Crystal & Method & Remark & Result \\
\hline
melt-quenched amorphous Ta$_{17}$Mg$_{8.3}$Hf$_8$O$_{66.7}$ & r2SCAN+rVV10 & a learned potential made the glass & volumetric mass density 7.704 g cm⁻³; elastic modulus 116 GPa; mean number of nearest neighbours around a cation 5.83; mean bond length ⟨d⟩ 2.035 angstrom; formation energy E$_f$ -3.21 eV atom⁻¹ \\
amorphous Co$_{0.68}$B$_{0.12}$P$_{0.2}$ & r2SCAN meta-GGA & a learned potential made the glass & volumetric mass density 7.698 g cm⁻³; average number of nearest neighbors per atom 11.4; mean bond length ⟨d⟩ 2.407 angstrom; formation energy E$_f$ -0.140 eV atom⁻¹ \\
melt-quenched amorphous In$_{29.8}$Mg$_{12.8}$O$_{57.4}$ & r2SCAN+rVV10 & a learned potential made the glass & volumetric mass density 6.073 g cm⁻³; elastic modulus 110 GPa; mean number of nearest neighbours around a cation 5.37; mean bond length ⟨d⟩ 2.126 angstrom; formation energy E$_f$ -2.06 eV atom⁻¹ \\
melt-quenched amorphous Si$_{30.8}$Ca$_{3.8}$O$_{65.4}$ & r2SCAN+rVV10 & a learned potential made the glass & volumetric mass density 2.382 g cm⁻³; elastic modulus 65.2 GPa; mean number of nearest neighbours around a cation 4.15; mean bond length ⟨d⟩ 1.732 angstrom; formation energy E$_f$ -3.00 eV atom⁻¹ \\